Calculated properties

Task: estimate the r²SCAN result for an O atom (bonded to 4 In; 3.05 Å from the defect) at an O vacancy holding one H (charge -1; as H on metal; the missing O was bonded to 2 In, 1 Ga and 1 Zn; nearest metals Zn at 1.9 Å, Ga at 2.0 Å, In at 2.6 Å, In at 2.8 Å and Ga at 3.2 Å) in low-density amorphous InGaZnO4 (5.53 g/cm³) (remark: not checked against measurements; a learned potential made the glass; metals trap two of the electrons, and in HSE06 such forms are almost never as stable as charge +1; without the cell's charged background, about 0.2 eV higher per unit of positive charge; with the core hole its sign may differ).
Answer: O 1s binding energy shift in the initial-state approximation, relative to the O mean in the pristine film 0.07 eV and O 1s binding energy shift without final-state effects, relative to the same atom in the absence of the defect 0.14 eV